Calculated properties

Formula, Case, Method, Remark, Reaction energy per molecule relative to the uncoated surface and gas-phase molecules (negative = favorable) [eV]
clean rutile TiO2(110), "ordered monolayer of the sulfonic acid C10H5F17O3S (R-SO3H → RSO3* + H*, R = 1H,1H,2H,2H-perfluorodecyl, H* on a surface anion), 3.49 molecules per nm², 2 per cell", BEEF-vdW on rev-vdW-DF2 geometries, not checked against measurements; sensitive to the slab's thickness, -2.11